crystal; symmetry; case; method; tensile surface stress τ averaged over in-plane directions [N/m]
(100)-oriented orthorhombic Tl2MnF5·H2O surface; Cmcm; Tl-terminated, with F beneath; r2SCAN+U+rVV10; 0.3
(210)-oriented TiNiSi-type GeMnNi surface; -; Ge-terminated, with Mn beneath; r2SCAN; 1.8
(100)-oriented tetragonal Pt8Ti surface; I4/mmm; terminated by 3 Pt, with TiPt2 beneath; r2SCAN; 3.0
(10-14)-oriented rhombohedral F6LiRh surface; R-3; F-terminated, with F beneath; r2SCAN; 0.2
LaPtAl; Pnma; (001) surface, ending in La over Pt; r2SCAN; 3.3
(10-14)-oriented rhombohedral CSeY2 surface; R-3m; Y-terminated, with CSe beneath; r2SCAN; 1.8
(10-11)-oriented hexagonal Laves phase Fe2Ti surface; -; terminated by a half layer of Fe, with TiFe beneath; r2SCAN; 1.6
(0001)-oriented hexagonal CSi3Y5 surface; P63/mcm; terminated by a half layer of Y2C, with Y3Si3 beneath; r2SCAN; 0.2
(001)-oriented monoclinic Cr2O12RuSr6 surface; C2/m; terminated by 3 O, with 3 Sr beneath; r2SCAN; 0.9
(010)-oriented double perovskite Bi2MnNiO6 surface; P21/c; O-terminated, with O beneath; r2SCAN+U; 0.2
(111)-oriented cubic Co surface; Fm-3m; Co-terminated, with Co beneath; r2SCAN; 2.8
Ca4Pd4Si3; C2/c; (001) surface, ending in Pd over Si; r2SCAN; 1.3
(001)-oriented monoclinic Ba2Cd2Sb3 surface; C2/m; Ba-terminated, with Sb beneath; r2SCAN+rVV10; 0.2
(001)-oriented orthorhombic CoMnP surface; Pnma; Mn-terminated, with P beneath; r2SCAN; 1.4
(10-11)-oriented rhombohedral FeRh4Si2 surface; R-3m; Rh-terminated, with Si, Rh and Fe beneath; r2SCAN; 1.5
(10-11)-oriented rhombohedral Bi10Te3 surface; R-3m; Te-terminated, with Bi and Bi beneath; r2SCAN+rVV10; 0.9